DFT results

Within DD-RSH-CAM + a hydrogenic model with r2SCAN's band mass, magnesium on the bismuth site in rhombohedral Bi2Se3 (No. 166) (remark: spin-orbit coupling matters here, and is left out; this method missed its lab check) is found to have a (−/0) acceptor level above the valence band of 0.00 eV and a (−/0) acceptor level below the conduction band of 0.75 eV.

An O atom (bonded to N, and to Mo of the surface) of intact adsorbed Co(CO)3(NO) on bare (110)-oriented molybdenum surface (surface concentration Γ = 0.89 nm⁻²) was studied in r2SCAN ΔSCF on r2SCAN+rVV10 geometries (remark: its lab check passed, but had no case like this), where its binding energy of the O 1s photoemission line (zero at the Fermi level, calibrated using one measured line) equals 530.52 eV.

Within ωB97M-V without VV10//ωB97X-D3(BJ), gaseous YCl2(NEt2) (name: dichloro(diethylamido)yttrium) (remark: not checked against measurements) is found to have an orientationally averaged static electronic polarizability of 18.5 Å³.

Within HISS, nitrogen substituting for oxygen in amorphous indium zinc oxide with In:Zn = 5:1 (EF = CBM, chemical-potential references ½N2, ½O2) (remark: a learned potential made the glass; not checked against measurements, and a related check on crystals missed) is found to have a σ(E_f) over sites, q = -1 of 0.36 eV.

SiH3(NMe2) adsorbed on bare Ge(111), with adatoms and rest atoms (2×2) (molecular adsorbate, areal density 0.60 nm⁻²) was studied in r2SCAN+rVV10 (remark: this method missed its lab check), where its ΔE_ads (negative means binding) equals -0.70 eV.

A Ga atom (bonded to 4 O; 3.13 Å from the defect) at an O vacancy (charge 0; the missing O was bonded to 3 Ga; nearest metals Ga at 1.6 Å, Ga at 1.7 Å, Ga at 2.3 Å, Ga at 2.9 Å and Ga at 3.1 Å) in amorphous indium gallium oxide with an atomic In:Ga ratio of 1:2 was studied in LAK on r2SCAN geometries (remark: such values missed their lab check; a learned potential made the glass), where its gallium-71 quadrupolar coupling C_Q equals 20.0 MHz.

Within PBEsol, the band of the O-H stretch of hydrogen-bonded OH bonded to Si (one mode per cell) at the reacting site after the step O-SiMe3* + MgCp2 → O-Mg(C5H5)* + Si(C5H5)Me3 (earlier: SiMe3(NMe2) binds at O-H and loses NMe2 as HNMe2) on hydroxylated α-cristobalite SiO2(101) (single silanols, 4.9 OH/nm²) (computational cell 1.6 nm² in area) (remark: such values missed their lab check in r2SCAN+rVV10; the product may have lower forms) is found to have an ω_harm of 3259 cm^-1.

An O atom (bonded to 2 In and 2 Ga at 1.97 to 2.46 Å) in amorphous In-Ga-Zn oxide (In:Ga:Zn = 1:2:1) (defect-free, quenched sample 7) was studied in r2SCAN with semicore states (remark: such values missed their lab check; a learned potential made the glass), where its ¹⁷O quadrupole coupling C_Q (eQV_zz/h) equals -2.02 MHz.

An O atom (bonded to 3 Ga at 1.84 to 2.08 Å) (the higher in coupling of 2 such) in amorphous indium gallium oxide with an atomic In:Ga ratio of 1:5 (sample 8, generated by quenching, no defect introduced) was studied in LAK on r2SCAN geometries (remark: such values missed their lab check; a learned potential made the glass), where its ¹⁷O quadrupole coupling C_Q (eQV_zz/h) equals 4.78 MHz.

Within HSE06 on r2SCAN geometries, an O atom (bonded to 3 In; to 4 In without the defect; 2.58 Å from the defect) at an O vacancy with one H 3.2 Å away (charge -1; as H on metal; the missing O was bonded to 3 In and 1 Ga; the metals nearest to the vacant site are Zn at 1.4 Å, In at 1.8 Å, In at 2.3 Å, Ga at 3.0 Å and Ga at 3.5 Å) in a-InGaZnO4 at a low density of 5.53 g/cm³ (remark: such values missed their lab check; a learned potential made the glass; metals trap two of the electrons, and in HSE06 such forms are almost never as stable as charge +1; includes a lasting rearrangement of the glass) is found to have a ¹⁷O quadrupole coupling C_Q (eQV_zz/h) of 5.35 MHz.

Within PBEsol on r2SCAN+rVV10 geometries, a freestanding ZrO2 membrane with (011) faces and 8 cation layers, derived from the polar oIII polymorph (Pca2_1) (polarization along c, 2 OH⁻ adsorbed on the positive surface and 2 H⁺ on the negative surface per 38 Å² cell) (remark: not checked against measurements; includes the effect of the field from its faces' net charge; the bare film is only metastable; it may have no barrier to the lower form; only metastable) is found to have a reaction energy relative to the bare film per pair of charges added to the surfaces, with uptake of H2O (negative if favorable) of -1.590 eV.

initially adsorbate-free anatase TiO2(001) with 5.5 × 10¹⁴ O atoms/cm² replaced, 2 Br for each O (periodic surface cell, 1.28 nm² in area) was studied in r2SCAN+rVV10 (remark: a rebuilt layer, which a real surface needn't reach; from a provisional projection; the starting surface has a lower form), where its mean ICOHP per Br-Ti bond, added Br with 1 Ti neighbors equals -4.47 eV and its mean Br-Ti bond order (ICOBI) for added Br bonded to 1 Ti equals 1.08.

Within DD-PBE0 on HSE06 geometries, substitutional sulfur paired with substitutional sulfur in diamond (C) (charge +1, spin 1/2, about C2h symmetry, nucleus: C with 3 C at 1.51 to 1.55 Å and 1 S at 1.73 Å, 1.73 Å from the atom with the most spin, mean of 4 alike) is found to have an A_iso(¹³C) of 104 MHz, a ¹³C anisotropic hyperfine parameter b (A∥ = a + 2b) of 9.66 MHz and a Voronoi spin population of the atom of 0.089 electrons.

A Zn atom (bonded to 4 O at 1.89 to 2.07 Å) in amorphous 1:1:4 indium-gallium-zinc oxide (sample 6, generated by quenching, no defect introduced) was studied in r2SCAN with semicore states (remark: such values missed their lab check; a learned potential made the glass; the sign means little, as η is near 1), where its QCC C_Q for Zn-67 equals -23.0 MHz.

Ta on Hf's site next to interstitial H in monoclinic HfO2 (P21/c) (charge -1, spin 1/2, about C1 symmetry, nucleus: Hf with 7 O at 2.01 to 2.28 Å, 3.9 Å from the atom with the most spin) was studied in PBEsol on HSE06 geometries (remark: hardly checked against measurements for such a metal; the isotropic part lacks core polarization), where its Hf-177 isotropic HFCC equals 8.66 MHz and its ¹⁷⁷Hf anisotropic hyperfine parameter b (A∥ = a + 2b) equals 0.46 MHz.

A C atom (in C2H5; bonded to 3 H and C; one of 2 alike) of reacted GaEt3 (split into C2H5Ga (on Pt) and 2 × C2H5 (on Pt)) on bare (111)-oriented platinum surface (surface concentration Γ = 0.94 nm⁻²) was studied in r2SCAN ΔSCF on r2SCAN+rVV10 geometries (remark: not checked against measurements; other products may be lower), where its C 1s CLS (reference: C bonded to 3 H and C in gas-phase Et3Ga, work function φ of the adsorbate-free surface added) equals -0.86 eV, its initial-state part of the C 1s shift (relative to C bonded to 3 H and C in gaseous GaEt3, after adding the adsorbate-free surface's work function) equals 1.36 eV and its final-state (screening) part of the C 1s shift (relative to C bonded to 3 H and C in gaseous GaEt3, after adding the adsorbate-free surface's work function) equals -2.22 eV.

Within HSE06 on r2SCAN geometries, a single interstitial Mg atom in a-Si4O5N2 (q = +1, midgap Fermi level, mean over the most stable site in each supercell) (remark: not checked against measurements; a learned potential made the glass) is found to have a solution energy relative to a free Mg atom of -1.29 eV.

the reaction Ru(CO)4* → Ru(CO)3* + CO* on Al-terminated RuAl(100) precovered with 14.9 Al per nm² (1.07 nm² cell) was studied in RPBE//rev-vdW-DF2 (remark: the layer is metastable; the clean surface's value is doubtful; the top lies below the separated reactants or products), where its TS energy shift, covered minus clean surface, gas-referenced equals 0.49 eV.

Within r2SCAN+rVV10//rev-vdW-DF2, OH on Ir(111) precovered with C5HF6O2 (hfac) at 1.9 per nm² (1.61 nm² cell, hfac: hexafluoroacetylacetonate) (remark: the same calculation in rev-vdW-DF2 missed its lab check on clean surfaces; the layer rearranges into a higher form than its reference, and a lower one may exist; the clean surface's cell may differ in width) is found to have a change in adsorbate binding energy from the clean surface (positive = weakened, negative = strengthened) of -0.14 eV.

Hf0.25Zr0.75O2:Al (Pca2₁, 12.5% cation-site substitution, 3.12% of O sites vacant for charge balance) (no applied stress, one SQS realization with cell contents Zr21Hf7Al4O62) was studied in r2SCAN+rVV10 (remark: a more distorted form of the stress-free polar phase is lower), where its Born effective charge Z* of Al (average) equals 3.33 e, its Born effective charge Z* of Zr (average) equals 5.23 e, its Born effective charge Z* of Hf (average) equals 5.19 e and its Born effective charge Z* of O (average) equals -2.57 e.

amorphous Ti54Al36N10 (a-Ti54Al36N10) (prepared by the melt-quenching technique) was studied in PBEsol (remark: a learned potential made the glass), where its typical dNN(N–N) equals 2.96 Å, its N-to-closest-Al separation (typ.) equals 3.25 Å, its N-to-closest-Ti separation (typ.) equals 2.00 Å, its typical dNN(Al–Al) equals 2.63 Å, its Al-to-closest-Ti separation (typ.) equals 2.66 Å and its typical dNN(Ti–Ti) equals 2.69 Å.

Scandium on the aluminum site paired with lithium on the aluminum site in wurtzite AlN (charge 0, spin 1, about Cs symmetry, nucleus: N with 2 Al at 1.83 Å, 1 Li at 1.96 Å and 1 Sc at 2.02 Å, 3.17 Å from the atom with the most spin) was studied in HSE06, where its isotropic part of the nitrogen-14 hyperfine tensor equals 6.08 MHz, its dipolar hyperfine coupling T of ¹⁴N (A∥ = A_iso + 2T) equals 3.87 MHz, its quadrupolar coupling constant CQ for nitrogen-14 equals -1.43 MHz, its quadrupole asymmetry parameter equals 0.78, its Voronoi spin population of the atom equals 0.176 electrons and its integrated s spin density inside the atomic PAW sphere equals 0.007 electrons.

Within LAK on r2SCAN geometries, an In atom (bonded to 6 O; 3.50 Å from the defect) at an O vacancy (charge 0; the missing O was bonded to 4 In; nearest metals In at 1.8 Å, In at 2.0 Å, In at 2.4 Å, In at 2.6 Å and In at 3.3 Å) in amorphous indium gallium oxide with an atomic In:Ga ratio of 3:1 (remark: such values missed their lab check, which had only other elements; a learned potential made the glass; it may ionize in a larger cell) is found to have a ¹¹⁵In quadrupolar coupling constant C_Q of -146 MHz.

Within r2SCAN+rVV10, the reaction Ge-Se + H2 → Ge-H + H-Se of one molecule with one Ge-Se bond in amorphous GeSe2 (at one 2.53 Å bond picked for a low transition state, with the attacked Ge bonded to 3 Se, and the leaving Se to 2 Ge at an angle of 89° to the bond, in the product) (remark: a learned potential made the glass) is found to have a d(Ge–Se) between the attacked and leaving atoms of 4.15 Å, an internuclear distance r between the target germanium and the molecule's hydrogen atom that attacks it of 1.53 Å, a r(attacking H···transferred H) of 3.29 Å and a distance of the transferred hydrogen atom from the leaving selenium atom of 1.48 Å.

Within r2SCAN on HSE06 geometries, Rh on Mg's site in MgO (Fm-3m) (charge +2, spin 1/2, about D4h symmetry, nucleus: O with 6 Mg at 2.09 to 2.13 Å, 3.62 Å from the atom with the most spin, mean of 8 alike) is found to have an e²qQ/h for ¹⁷O of -0.15 MHz and a Voronoi spin population of the atom of 0.004 electrons.

N on O's site next to a vacancy of Al in θ-Al2O3 (C2/m) (charge -1, spin 1/2, on the Al site with 4 O at a mean 1.77 Å and the O site with 3 Al at a mean 1.79 Å, about C1 symmetry, nucleus: Al with 5 O at 1.82 to 1.97 Å and 1 N at 2.02 Å, part of the defect, 2.02 Å from the atom with the most spin) was studied in HSE06 (remark: this charge is never the stable one; the sign means little, as η is near 1), where its quadrupole coupling constant CQ(²⁷Al) equals -5.52 MHz and its quadrupole asymmetry parameter equals 0.98.

Within HSE06, interstitial H near the interface of ZrO2/SiO2 on Si(001) (0.7 Å into the amorphous SiO2 from interface 2, the first interface of SiO2 with ZrO2, bonded to 1 O at charge +1, bonded to 1 Si at charge -1) (remark: one site in one model; shallow levels aren't counted; includes a wider rearrangement of the stack; its depth differs with its charge) is found to have a stable defect charge at EF − EV = 0, with EV that of Si of 1 e and a q at EF = E_CBM of Si of -1 e.

Within LAK with a full core hole on r2SCAN geometries, an O atom (neighbours Ga at 1.85 Å (which has 4 O), Ga at 1.95 Å (5 O), In at 2.10 Å (5 O); 2.66 Å from the defect) at an O vacancy (charge 0; the missing O was bonded to 3 In and 1 Ga; nearest metals Ga at 1.6 Å, In at 1.8 Å, In at 2.6 Å, In at 2.7 Å and Ga at 3.2 Å) in amorphous 1:4:1 indium-gallium-zinc oxide (remark: such values missed their lab check; a learned potential made the glass) is found to have an O K-edge NEXAFS onset shift referenced to the same atom without the defect of -0.13 eV and an O K-edge absorption centroid shift relative to the same atom without the defect of -0.02 eV.

the product complex of the gas-phase silylation ZrF4 + SiHCl3 → Zr(SiCl3)F3 + HF (singlet) was studied in PW6B95-D3(BJ)//ωB97X-D3(BJ) (remark: not checked against measurements), where its relative enthalpy at 298 K (vs. separated reactants) equals 151.9 kJ/mol.

2H-MoTe2:V (P63/mmc, 12.5% Mo-site substitution, [V] = 1.6×10²¹ cm⁻³) (bulk layered crystal, charge-neutral dopants in a periodic supercell, lattice of the undoped host from r2SCAN+rVV10, local symmetry -6m2) was studied in r2SCAN+rVV10 (remark: not checked against measurements), where its average V nearest-neighbor distance equals 2.680 Å, its shift of V away from its nominal lattice site equals 0.00 Å, its M_tot per dopant equals 0.91 μB and its average first-nearest-neighbor (1NN) distance at the host site prior to substitution equals 2.722 Å.

Within PBEsol on r2SCAN geometries, manganese on the boron site in HfB2 (No. 191) (remark: not checked against measurements; may not be converged with the cell's size) is found to have a dissolution energy of Mn with elemental bulk Mn and B as reference states of 5.14 eV.

Within r2SCAN ΔSCF on r2SCAN+rVV10 geometries, a Si atom (bonded to 4 Cl, and to 2 N of the surface) of intact adsorbed SiCl4 on (10-10) surface of β-Si3N4 with NH2 and NH coverages of 4.5 and 4.5 nm⁻² (surface concentration Γ = 0.76 nm⁻²) (remark: its lab check passed, but had no case like this) is found to have a Si 2p3/2 binding energy (referenced to the vacuum level of the adsorbate-free surface, calibrated to one measured line) of 106.88 eV, a Si 2p3/2 BE shift from the substrate signal of 1.32 eV, a Si 2p3/2 CLS in the initial-state approximation, relative to the substrate peak of 1.51 eV and a ΔBE_final(Si 2p3/2) vs. substrate peak of -0.19 eV.